Calculated properties

the step SiH₂I₂* → SiH₂I* + I* on Cl-precovered CsCl-type RuSi(110) (Ru/Si termination, 7.2 Cl nm⁻²) (slab cell with a surface area of 0.97 nm²) was studied in optB88-vdW//rev-vdW-DF2 (remark: the same calculation in rev-vdW-DF2 missed its lab check on clean surfaces' barriers; the layer rearranges into a higher form than its reference, and a lower one may exist; the surface itself rearranges; only an estimate, as no saddle converged), where its reverse activation energy relative to the separately adsorbed products equals 0.85 eV.
A C atom (in C5H9N2, which has no bond to the surface; bonded to H and 2 N) of reacted 1,3-dimethylimidazol-2-ylidene (turned into C5H9N2 (with H from the slab, with no bond to the surface)) on hydroxylated anatase TiO₂(001) surface (4.7 terminal OH/nm²) (coverage 0.78 × 10¹⁴ cm⁻²) was studied in r2SCAN ΔSCF on r2SCAN+rVV10 geometries (remark: not checked against measurements; the real surface's full reconstruction is left out; other products may be lower), where its C 1s XPS shift relative to C bonded to 2 N in IMe vapor equals 3.39 eV, its initial-state part of the C 1s shift (relative to C bonded to 2 N in gaseous IMe) equals 4.31 eV and its final-state (screening) part of the C 1s shift (relative to C bonded to 2 N in gaseous IMe) equals -0.92 eV.
Within r2SCAN+rVV10, a freestanding ZrO₂ membrane with (001) faces and 6 cation layers, derived from the polar oIII polymorph (Pca2_1) (polar axis along c, 1×2 supercell (53 Å²) with 2 OH⁻ adsorbed on the positive surface and 2 H⁺ on the negative surface, 1 Ca substituting for Zr and 1 oxygen vacancy, dopants in the outermost cation layer of the positive polar surface) (remark: not checked against measurements; the doped film is only metastable) is found to have an E_sol(Ca) per Ca, rocksalt CaO absorbed, monoclinic ZrO₂ expelled of -0.455 eV per Ca.
the reaction SiH2Cl2* → SiH2Cl* + Cl* on Si-terminated TaSi2(10-12) precovered with 7.9 CH3O per nm² (1.53 nm² cell) was studied in harmonic transition-state theory on optB88-vdW//rev-vdW-DF2 (remark: the same calculation in rev-vdW-DF2 missed its lab check on clean surfaces' barriers; the surface itself rearranges; the layer rearranges into a lower form than its reference; an adsorbed state may be short-lived; it may split as it lands; the layer has a lower arrangement that the search missed; the saddle has no imaginary mode on a rigid slab; counts from the reactant's rearranged layer; the top may be too high, as its layer is in a higher form than the reactant's; the search may have missed a lower arrangement of the layer; may include a further rebuilding of the surface; a lower path, on which other bonds change too, may exist; the barrier may be too low, as DFT didn't follow the whole path), where its log₁₀ of the forward rate constant kf (s⁻¹) at 200 °C equals 0.7, its log₁₀ of the forward rate constant kf (s⁻¹) at 300 °C equals 2.4 and its log₁₀ of the forward rate constant kf (s⁻¹) at 400 °C equals 3.6.
An In atom (bonded to 5 O; 2.94 Å from the defect) at interstitial H (charge -1; as a hydroxyl; nearest metals Zn at 2.4 Å, Zn at 2.4 Å, Ga at 2.8 Å, In at 2.9 Å and Ga at 3.0 Å) in amorphous In-Ga-Zn-O (In:Ga:Zn = 2:1:1) was studied in LAK on r2SCAN geometries (remark: such values missed their lab check, which had only other elements; a learned potential made the glass; it may ionize in a larger cell; metals trap two of the electrons, and in HSE06 such forms are almost never as stable as charge +1), where its C_Q (e²qQ/h) of ¹¹⁵In equals -348 MHz.
The reaction O-H* + HfCl4 → O-HfCl3* + HCl (first ligand exchange) on hydroxylated monoclinic HfO2(-111), with 2.3 terminal OH and 2.3 bridging OH per nm² (1.31 nm² cell) was studied in r2SCAN+rVV10 (remark: this method missed its lab check on barriers), where its ΔE‡_overall, largest rise from any state to a subsequent one, desorption step included equals 1.27 eV.
the gas-phase ligand exchange Ni(CH2CHCH2)Cp + SiF4 → NiCpF + SiF3CH2CHCH2 was studied in ωB97M-V//ωB97X-D3(BJ) (remark: not checked against measurements), where its enthalpy of the transition state at 298 K relative to the separated reactants for step 1 of 2 on the triplet pathway equals 93.5 kJ mol⁻¹.
Within DD-PBE0 + transition-state theory with r2SCAN prefactors, an O vacancy holding two H in amorphous In-Zn oxide (In:Zn = 1:5) (avg. over sites) (remark: a learned potential made the glass; not checked against measurements; in r2SCAN it would probably ionise first at some sites; a larger cell would probably lower r2SCAN's barrier at most sites) is found to have a log10 of the lowest-barrier hop rate per second, two H on metals → H₂, charge 0, 250 °C of 0.3.
Within binary-encounter-Bethe (BEB) theory on Hartree-Fock orbitals with an ωB97M-V threshold, gaseous Co2(CO)8 (name: dicobalt octacarbonyl) (remark: not checked against measurements; its ionization threshold is unsure) is found to have a Maxwell-averaged electron ionisation rate coefficient ⟨σv⟩ at Te = 2 eV of 7.7e-16 m³/s, a Maxwell-averaged electron ionisation rate coefficient ⟨σv⟩ at Te = 3 eV of 4.2e-15 m³/s and a Maxwell-averaged electron ionisation rate coefficient ⟨σv⟩ at Te = 5 eV of 2.3e-14 m³/s.
the sublimation Ag3(C5HF6N2)3(s) → Ag3(C5HF6N2)3(g) (C5HF6N2 has SMILES FC(F)(F)c1cc(C(F)(F)F)[n-]n1) (molecular crystal in P1̄ with Z = 2 in the primitive cell, ordered approximant of a disordered structure) was studied in rev-vdW-DF2 (remark: this method missed its lab check on differences between like compounds), where its ZPE(gas) − ZPE(crystal) equals -3.2 kJ mol⁻¹.
Within r2SCAN+rVV10, monolayer SnSiSSe adopting the SnS structure, with Si and S located above Sn and Se (in a form with the cell's two metals shifted opposite ways, on the polar form's lattice) (remark: not checked against measurements; the gap closes away from the polar form, so it's sensitive to the k-mesh) is found to have an energy relative to the polar phase of 217.87 meV per 4-atom cell.
The etch step CH2F2(g) → CH2F (on 1 Si) + F (on 1 Si) (CH2F2 breaking its C-F bond) on bare silicon (111) surface, 2×2 adatom–rest-atom reconstruction (1.54 nm² slab cell) was studied in r2SCAN+rVV10 (remark: not checked against measurements), where its adsorption energy before reaction (negative if bound) equals -0.29 eV and its reaction energy ΔEr from the isolated reactants to the product equals -3.33 eV.
wurtzite-type AlN with magnesium substituted on 8.33% and titanium on 8.33% of the cation sites (ε = -2% (biaxial), (0001) film, Al₄₀Mg₄Ti₄N₄₈ SQS supercell, collective wurtzite-to-wurtzite inversion via the layered-hexagonal geometry) was studied in DFT-LDA (remark: not checked against measurements), where its activation barrier for ferroelectric switching equals 446.1 meV per formula unit, its ΔE between final and initial polarization states, E_final − E_initial, with dopants kept on their original sites equals 5.6 meV per formula unit and its half of the polarisation reversal 2P_s along the c-axis equals 140.7 μC cm⁻².
Within r2SCAN ΔSCF on r2SCAN+rVV10 geometries, a C atom (bonded to 2 H, N and C; C-N 1.49 Å, C-C 1.52 Å; one of 2 alike) of intact adsorbed SiH2(NEt2)2 on clean NiSi(010) surface (indexed in Pnma with b as the shortest axis) (coverage 0.44 × 10¹⁴ cm⁻²) (remark: its lab check passed, but had no case like this; the thin slab distorts; the surface is metastable, as it has a lower form) is found to have an EB(C 1s) (EF = 0, calibrated to one experimental line) of 285.85 eV.
The La_Zr–Ta_Zr complex in baddeleyite (ZrO₂) (charge -1, spin 1/2, about C1 symmetry, nucleus: O with 1 Zr at 2.02 Å, 1 Ta at 2.03 Å and 1 La at 2.41 Å, 2.03 Å from the atom with the most spin) was studied in HSE06 hybrid DFT, where its isotropic ¹⁷O HFCC equals 5.27 MHz, its ¹⁷O anisotropic HFCC A_aniso (A∥ = A_iso + 2A_aniso) equals -2.66 MHz, its ¹⁷O nuclear quadrupole coupling e²Qq/h equals -2.02 MHz, its EFG asymmetry parameter η equals 0.75, its spin density integrated over the atom's Voronoi cell equals 0.033 electrons and its s contribution to the site's PAW-sphere spin magnetisation equals -0.001 electrons.
Within rev-vdW-DF2, O2 adsorbed on Rh(211) precovered with 1.7 acac per nm² (1.78 nm² cell, acac: acetylacetonate) (remark: an adsorbed state may be short-lived) is found to have a shortest O–Rh bond length between adsorbate and surface of 1.93 Å and an O-O bond length of the adsorbed species of 1.39 Å.